DFT results

With r2SCAN-L, we obtain for PdPbI6 (palladium lead iodide) (R-3m, rhombohedral) (+1.5% equibiaxial strain in (0001), other strain components zero) (remark: doubtful: the average over energy may be far from the value at the Fermi level itself, and can even change the other way) a DOS within ~0.2 eV of EF of 0.510 states/eV per atom.
With DFT (r2SCAN), we obtain for intermetallic CrPt5 (P4/mmm, tetragonal) a DOS within ~0.2 eV of EF of 1.084 states/eV per atom, a spin polarization ratio near the Fermi energy of 40.89 % and a maximum local spin moment of 2.909 μB.
Calculations on U2CoPtGe (uranium cobalt platinum germanide) (Pmc21, orthorhombic) with DFT (LDA) yield a DOS within ~0.2 eV of EF of 1.692 states/eV per atom and a maximum local spin moment of 0.002 μB.
Calculations on Ti2Ta2Cr2C3 (titanium tantalum chromium carbide) (C2/m, monoclinic) with DFT (PBEsol) yield a DOS within ~0.2 eV of EF of 0.466 states/eV per atom.
With r2SCAN+D3(BJ), we obtain for intermetallic MgSc4Al5 (P4/mmm, tetragonal) (biaxial ε∥ = -1.5%, (001) plane) a DOS within ~0.2 eV of EF of 0.562 states/eV per atom, an E_strained − E_unstrained of 1.872 meV atom⁻¹ and an avg. in-plane stress (+ = tension) of -0.859 GPa.
With DFT (LDA), we obtain for intermetallic CoCu3Al6 (P3m1, trigonal) a DOS within ~0.2 eV of EF of 0.192 states/eV per atom.
Calculations on intermetallic AuAg (P4/nmm, tetragonal) with HSEsol yield a DOS within ~0.2 eV of EF of 0.243 states/eV per atom.
Calculations on intermetallic WMoIr2Ru4 (Amm2, orthorhombic) with DFT (PBEsol) yield a DOS within ~0.2 eV of EF of 0.680 states/eV per atom.
With DFT (LDA), we obtain for intermetallic AuCuIn2Sn4 (P3m1, trigonal) (remark: doubtful) a DOS within ~0.2 eV of EF of 0.381 states/eV per atom.
Calculations on TiGaBr6 (titanium gallium bromide) (R-3, rhombohedral) with MVS yield a DOS within ~0.2 eV of EF of 0.360 states/eV per atom.
Calculations on intermetallic TaRhCoPt (Pmmm, orthorhombic) ([001] axis strained uniaxially by -1%) with DFT (r2SCAN) yield a DOS within ~0.2 eV of EF of 0.296 states/eV per atom, an average electron speed at the Fermi level of 3.929 10⁵ m/s, a spin polarization ratio near the Fermi energy of -62.91 %, a maximum local spin moment of 1.206 μB, an E_strained − E_unstrained of 1.310 meV atom⁻¹ and a uniaxial stress (tension positive) of -2.919 GPa.
With mTASK, we obtain for Zr3TiC2Sn2 (P3m1, trigonal) ([11-20] axis strained uniaxially by +1.2%) a DOS within ~0.2 eV of EF of 0.379 states/eV per atom.
Calculations on B5N2P2Sb (R3m, rhombohedral) with DFT (r2SCAN) (remark: doubtful) yield a DOS within ~0.2 eV of EF of 0.131 states/eV per atom.
With r2SCAN+SOC, we obtain for Zr2Te (Cmcm) a DOS within ~0.2 eV of EF of 0.576 states/eV per atom.
With DFT (PBEsol), we obtain for Au2AgSb (P4/mmm) a DOS within ~0.2 eV of EF of 0.371 states/eV per atom.
With DFT (PBEsol), we obtain for D022 VPt3 (I4/mmm, tetragonal) a DOS within ~0.2 eV of EF of 0.926 states/eV per atom, an average electron speed at the Fermi level of 3.092 10⁵ m/s, a spin polarization ratio near the Fermi energy of 26.90 % and a maximum local spin moment of 0.506 μB. In the lab, VPt3 (phase not stated) shows an ordered moment of 1 μB (for V, 1.7 K, atomically ordered).